First-principles data

YNbNi (space group #59) by DFT-r2SCAN → heat of formation -0.16 eV/atom
SrAt3 (space group P21/m) by r2SCAN+rVV10 → heat of formation -1.26 eV/atom
AlThSbO6 (space group P312) by DFT-r2SCAN → heat of formation -2.92 eV/atom
MoPd9Ag2 (space group #123) by DFT-r2SCAN → heat of formation -0.05 eV/atom
RbUS4 (space group #15) by r2SCAN+rVV10 → heat of formation -1.26 eV/atom
Cs2TlCrF6 (space group Fm-3m) by r2SCAN+U → heat of formation -2.90 eV/atom
La6GeSb2 (space group #38) by r2SCAN+rVV10 → heat of formation -0.97 eV/atom
antiperovskite Co3PdN by DFT-r2SCAN → heat of formation -0.02 eV/atom
Rb2TlNpF8 (space group #119) by DFT-r2SCAN → heat of formation -3.19 eV/atom
Sr3AlN3 (space group #176) by DFT-r2SCAN → heat of formation -0.97 eV/atom
Na2SiN2 (space group #60) by DFT-r2SCAN → heat of formation -0.78 eV/atom
Y4IrAg3 (space group R-3m) by DFT-r2SCAN → heat of formation -0.49 eV/atom
LaFeF6 (space group #225) by r2SCAN+U → heat of formation -3.48 eV/atom
silver metaborate (AgBO2) (space group #15) by r2SCAN+rVV10 → heat of formation -1.62 eV/atom
Ti9C4O2 (space group #165) by DFT-r2SCAN → heat of formation -1.30 eV/atom
Sc5Pt9Ge7 (space group #174) by DFT-r2SCAN → heat of formation -0.97 eV/atom
V6FePd (space group #200) by DFT-r2SCAN → heat of formation -0.12 eV/atom
GdO(IO3) (space group #29) by r2SCAN+rVV10 → heat of formation -1.91 eV/atom
YScPt2 (space group P4/mmm) by DFT-r2SCAN → heat of formation -1.28 eV/atom
K4AgCd3F12 (space group #229) by DFT-r2SCAN → heat of formation -2.50 eV/atom
Hf2Fe5AlB2 (space group #127) by DFT-r2SCAN → heat of formation -0.31 eV/atom
TiTaCo2Ir2Zn2 (space group #115) by DFT-r2SCAN → heat of formation -0.51 eV/atom
Cs2Li2HfSe4 (space group #21) by r2SCAN+rVV10 → heat of formation -1.54 eV/atom
BaPtCuAl5 (space group #44) by DFT-r2SCAN → heat of formation -0.58 eV/atom
La6AuGa (space group #139) by DFT-r2SCAN → heat of formation -0.36 eV/atom
C14H11NO3 (space group #4) by r2SCAN+rVV10 → heat of formation -0.05 eV/atom
RbAg2SbS4 (space group #121) by r2SCAN+rVV10 → heat of formation -0.48 eV/atom
LiAcHf2N4 (space group #63) by DFT-r2SCAN → heat of formation -1.68 eV/atom
ZrRhIn (space group #189) by DFT-r2SCAN → heat of formation -0.72 eV/atom
Mg5HfIn6 (space group #71) by DFT-r2SCAN → heat of formation -0.14 eV/atom
AgHgF3 (space group R3c) by DFT-r2SCAN → heat of formation -1.40 eV/atom
Pu3O5N (space group C2/c) by DFT-r2SCAN → heat of formation -3.11 eV/atom